| crystal | case | theory | result |
|---|---|---|---|
| Li-Y codoped zincblende ZnO with 4.17% and 4.17% of the cations replaced, respectively | fully relaxed Zn44Li2Y2O48 supercell, one special quasi-random structure | r2SCAN+rVV10 | ECN(Zn) 4.0; mean Zn bond length 1.966 Å; ECN(Y) 4.0; mean Y bond length 2.131 Å; ECN(Li) 3.9; mean Li bond length 1.961 Å |
| Na-Al codoped zincblende ZnO with 8.33% and 8.33% of the cations replaced, respectively | fully relaxed Zn40Na4Al4O48 supercell, one special quasi-random structure | r2SCAN+rVV10 | ECN(Zn) 3.9; mean Zn bond length 1.964 Å; ECN(Al) 3.9; mean Al bond length 1.786 Å; ECN(Na) 4.0; mean Na bond length 2.178 Å |
| cubic rocksalt (B1) Zn0.67Mg0.33O with 4.17% calcium substitution on the cation sublattice | fully relaxed Zn30Mg16Ca2O48 supercell, one special quasi-random structure | r2SCAN+rVV10 | ECN(Zn) 6.0; mean Zn bond length 2.132 Å; ECN(Mg) 6.0; mean Mg bond length 2.106 Å; ECN(Ca) 6.0; mean Ca bond length 2.243 Å |
| cubic rocksalt (B1) ZnS with 41.7% cadmium substitution on the cation sublattice | fully relaxed Zn28Cd20S48 supercell, one special quasi-random structure | r2SCAN+rVV10 | ECN(Zn) 4.4; mean Zn bond length 2.432 Å; ECN(Cd) 5.4; mean Cd bond length 2.674 Å; ECN(S) 4.5; mean S bond length 2.512 Å |